Calculated properties

Crystal, Space group, Theory, Magnitude of C_Q(Ni) [MHz], Highest Ni NQR frequency [MHz], Principal component of the electric field gradient at the palladium site [×10²¹ V/m²], η_Q(Pd), Magnitude of C_Q(Pd) [MHz], Highest Pd NQR frequency [MHz]
ZrNiPd2, P4/mmm, DFT (r2SCAN), 15.3, 7.65, -8.64, 0.27, 138, 40.8